First-principles data

| Formula | Space group | Case | Functional | Remark | Result | observed |
|---|---|---|---|---|---|---|
| SnGe5 | P21/m | - | LDA | - | average DOS within approximately ±0.4 eV of the Fermi level 0.071 states/eV per atom | - |
| RbKAlF<sub>5</sub> | Pmmm, No. 47 | K-site Sr, 1-in-4 replacement | PBEsol | - | substitution energy E<sub>sub</sub> 0.84 eV | - |
| ordered Al<sub>0.75</sub>In<sub>0.25</sub>As<sub>0.25</sub>Sb<sub>0.75</sub> | Cm, No. 8 | - | PBEsol | - | harmonic mean of the directional hole effective masses 0.153 m_0; VRH shear modulus G 28.44 GPa; Hill-averaged Young's modulus 72.70 GPa; highest zone-center phonon frequency of the computed cell 335.4 cm-1; mixing energy relative to In<sub>4</sub>AsSb<sub>3</sub> and Al<sub>4</sub>AsSb<sub>3</sub> in the I-42m structure 2.008 meV atom⁻¹; Hill-averaged Poisson ratio 0.278 | - |
| ordered PtS<sub>0.75</sub>Se<sub>0.75</sub>Te<sub>0.5</sub> | P1, No. 1 | Pt-site Ga (next to 5 S and 1 Se), 1-in-8 replacement | r2SCAN | doubtful: it includes the strain energy of another functional's geometry | substitution energy E<sub>sub</sub> -0.53 eV | - |
| NiV2F12 | P-1 | sheet, 2 layers | r2SCAN | - | magnetic moment 0.13 μB per atom | - |
| RuSn<sub>8</sub> | P-62m, No. 189 | - | HSE06 | - | atomic volume 25.3 Å³/atom | - |
| MgFeCr<sub>4</sub>O<sub>8</sub> | Imm2, No. 44 | neutral Fe antisite on the Cr site (site 2 of 2), periodic cell with 28 atoms | PBEsol | - | average DOS within approximately ±0.4 eV of the Fermi level 0.336 states/eV per atom; spin polarization near E<sub>F</sub> -28.97 %; M<sub>tot</sub> per cell 7.082 Bohr magnetons; maximum atom-resolved spin moment 3.428 Bohr magnetons | - |
| YScCS | P6<sub>3</sub>mc, No. 186 | (11-20) facet, t<sub>film</sub> = 3.5 Å | HSE06 | - | E<sub>vac</sub> − E<sub>CBM</sub> 2.00 eV | - |
| Fe<sub>2</sub>Ni | Pnma, No. 62 | - | PBEsol | - | average DOS within approximately ±0.4 eV of the Fermi level 1.222 states/eV per atom; spin polarization near E<sub>F</sub> -7.26 %; maximum atom-resolved spin moment 2.295 Bohr magnetons | - |
| GaAs | P4<sub>2</sub>/mnm, No. 136 | (100) facet, t<sub>film</sub> = 13.8 Å | r²SCAN+D3(BJ) | - | E<sub>vac</sub> − E<sub>CBM</sub> 3.93 eV | GaAs (F-43m): electron affinity = 4 eV (single crystal, (100) face, photoemission yield spectroscopy) |
| RbSb2Se4 | P-1 | (110) surface, 10.6 Å film | HSE06 | - | VBM depth below vacuum 5.06 eV | - |
| ZrAgCu | P-6m2, No. 187 | Zr-site Hf, 1-in-12 replacement | r²SCAN+SOC | - | average DOS within approximately ±0.4 eV of the Fermi level 0.617 states/eV per atom | - |
| VCu<sub>2</sub> | I4/mmm, No. 139 | (100) facet, t<sub>film</sub> = 8.8 Å | AM05 | - | average DOS within approximately ±0.2 eV of the Fermi level 0.823 states/eV per atom; spin polarization near E<sub>F</sub> -8.15 %; maximum atom-resolved spin moment 1.584 Bohr magnetons | - |
| KSO<sub>4</sub> | P-1, No. 2 | - | r2SCAN | - | calculated VBM–CBM gap 4.42 eV | - |
| NbSn4S8Se2 | P-3m1 | Sb substituting for Sn (next to 3 S and 3 Se), 1 in 16 | SG4 | doubtful: it includes the strain energy of another functional's geometry | substitution energy E<sub>sub</sub> 0.87 eV | - |
| Sr3Cu4As4 | P-3m1 | La substituting for Sr (site 2 of 2), 1 in 9 | r2SCAN | - | average DOS within approximately ±0.4 eV of the Fermi level 0.349 states/eV per atom | - |